Computed values

3R-LaCuO$_2$, chromium at the copper position, 1 out of 8 | r2SCAN+rVV10 | substitution energy 0.1 eV
Ba2MgBi2 (C2/c), Au substituting for Mg, 1 in 6 | SevenNet-l3i5 (machine-learned potential) | substitution energy 0.3 eV